r2SCAN meta-GGA predicts that Mg₂AgGa (P4/mmm, No. 123) has an electric field gradient Vzz at Mg of -0.34 ×10²¹ V/m², a Mg-site field-gradient asymmetry parameter of 0.81, a magnitude of the Mg quadrupole coupling constant of 1.65 MHz, a highest zero-field quadrupole resonance frequency of the Mg nuclei of 0.451 MHz, an electric field gradient Vzz at Ag of -2.04 ×10²¹ V/m² and an Ag-site field-gradient asymmetry parameter of 0.00.
r2SCAN meta-GGA gives Y₃RuSi₃ (C2/m, No. 12) an electric field gradient Vzz at Ru of -3.90 ×10²¹ V/m², a Ru-site field-gradient asymmetry parameter of 0.90, a magnitude of the Ru quadrupole coupling constant of 43.3 MHz and a highest zero-field quadrupole resonance frequency of the Ru nuclei of 11.7 MHz.
r2SCAN meta-GGA gives AgCuOS (P2₁/m, No. 11) an electric field gradient Vzz at Ag of 3.39 ×10²¹ V/m², an Ag-site field-gradient asymmetry parameter of 0.32, an electric field gradient Vzz at Cu of 7.56 ×10²¹ V/m², a Cu-site field-gradient asymmetry parameter of 0.98, a magnitude of the Cu quadrupole coupling constant of 40.2 MHz and a highest zero-field quadrupole resonance frequency of the Cu nuclei of 23.1 MHz.
r²SCAN+rVV10 predicts that C₆H₁₂MnN₈O₂ (C2/c, No. 15) has an electric field gradient Vzz at Mn of -2.22 ×10²¹ V/m², a Mn-site field-gradient asymmetry parameter of 0.36, a magnitude of the Mn quadrupole coupling constant of 17.7 MHz, a highest zero-field quadrupole resonance frequency of the Mn nuclei of 5.18 MHz, an electric field gradient Vzz at O of -13.2 ×10²¹ V/m² and an O-site field-gradient asymmetry parameter of 0.72.
r2SCAN meta-GGA gives CaBiTaO₅ (Pbca, No. 61) an electric field gradient Vzz at Ca of -2.12 ×10²¹ V/m², a Ca-site field-gradient asymmetry parameter of 0.37, a magnitude of the Ca quadrupole coupling constant of 2.09 MHz, a highest zero-field quadrupole resonance frequency of the Ca nuclei of 0.441 MHz, an electric field gradient Vzz at Bi of -55.7 ×10²¹ V/m² and a Bi-site field-gradient asymmetry parameter of 0.47.
r2SCAN meta-GGA predicts that NiCu₅Al₂ (Pbam, No. 55) has an electric field gradient Vzz at Ni of -2.85 ×10²¹ V/m², a Ni-site field-gradient asymmetry parameter of 0.13, a magnitude of the Ni quadrupole coupling constant of 11.2 MHz, a highest zero-field quadrupole resonance frequency of the Ni nuclei of 5.61 MHz, an electric field gradient Vzz at Al of 0.43 ×10²¹ V/m² and an Al-site field-gradient asymmetry parameter of 0.13.
r2SCAN meta-GGA gives La₂CoNi₃P₄ (P4̄m2, No. 115) an electric field gradient Vzz at La of -0.51 ×10²¹ V/m², a La-site field-gradient asymmetry parameter of 0.03, a magnitude of the La quadrupole coupling constant of 2.55 MHz, a highest zero-field quadrupole resonance frequency of the La nuclei of 0.546 MHz, an electric field gradient Vzz at Co of -5.36 ×10²¹ V/m² and a Co-site field-gradient asymmetry parameter of 0.00.
r2SCAN meta-GGA gives Ti₂Ni₉Al (P4/mmm, No. 123) an electric field gradient Vzz at Ti of 0.23 ×10²¹ V/m², a Ti-site field-gradient asymmetry parameter of 0.00, a magnitude of the Ti quadrupole coupling constant of 1.37 MHz, a highest zero-field quadrupole resonance frequency of the Ti nuclei of 0.293 MHz, an electric field gradient Vzz at Al of -0.04 ×10²¹ V/m² and an Al-site field-gradient asymmetry parameter of 0.00.
r2SCAN meta-GGA predicts that MgCoRh₂N (P4/mmm, No. 123) has an electric field gradient Vzz at Mg of -0.61 ×10²¹ V/m², a Mg-site field-gradient asymmetry parameter of 0.23, a magnitude of the Mg quadrupole coupling constant of 2.92 MHz, a highest zero-field quadrupole resonance frequency of the Mg nuclei of 0.867 MHz, an electric field gradient Vzz at Co of 3.97 ×10²¹ V/m² and a Co-site field-gradient asymmetry parameter of 0.41.
r2SCAN meta-GGA gives L12 HfRh₃ an electric field gradient Vzz at Hf of 0.00 ×10²¹ V/m², an electric field gradient Vzz at Rh of -3.83 ×10²¹ V/m² and a Rh-site field-gradient asymmetry parameter of 0.00.
r²SCAN+rVV10 gives RaIn₂Po₄ (I422, No. 97) an electric field gradient Vzz at Po of -85.2 ×10²¹ V/m² and a Po-site field-gradient asymmetry parameter of 0.07.
r2SCAN meta-GGA gives Ti6CoBi2 (P-62m) an electric field gradient Vzz at Co of 5.76 ×10²¹ V/m², a Co-site field-gradient asymmetry parameter of 0.03, a magnitude of the Co quadrupole coupling constant of 58.5 MHz, a highest zero-field quadrupole resonance frequency of the Co nuclei of 12.5 MHz, an electric field gradient Vzz at Bi of 14.0 ×10²¹ V/m² and a Bi-site field-gradient asymmetry parameter of 0.15.
r2SCAN meta-GGA predicts that BaSr₆Mg₆ (Immm, No. 71) has an electric field gradient Vzz at Ba of 1.48 ×10²¹ V/m², a Ba-site field-gradient asymmetry parameter of 0.44, a magnitude of the Ba quadrupole coupling constant of 8.47 MHz and a highest zero-field quadrupole resonance frequency of the Ba nuclei of 4.37 MHz.
r²SCAN+U predicts that YMn₂AlO₂(BO₃)₂ (Pc, No. 7) has an electric field gradient Vzz at Y of -8.02 ×10²¹ V/m², an Y-site field-gradient asymmetry parameter of 0.96, an electric field gradient Vzz at Al of 2.30 ×10²¹ V/m², an Al-site field-gradient asymmetry parameter of 0.42, a magnitude of the Al quadrupole coupling constant of 8.14 MHz and a highest zero-field quadrupole resonance frequency of the Al nuclei of 2.37 MHz.
r2SCAN meta-GGA predicts that LaYAg (Cmcm) has an electric field gradient Vzz at Ag of -3.45 ×10²¹ V/m² and an Ag-site field-gradient asymmetry parameter of 0.79.
r2SCAN meta-GGA gives Hf4Ge2CN (P-3m1) an electric field gradient Vzz at Ge of -18.0 ×10²¹ V/m², a Ge-site field-gradient asymmetry parameter of 0.00, a magnitude of the Ge quadrupole coupling constant of 85.1 MHz, a highest zero-field quadrupole resonance frequency of the Ge nuclei of 14.2 MHz, an electric field gradient Vzz at C of 0.25 ×10²¹ V/m² and a C-site field-gradient asymmetry parameter of 0.00.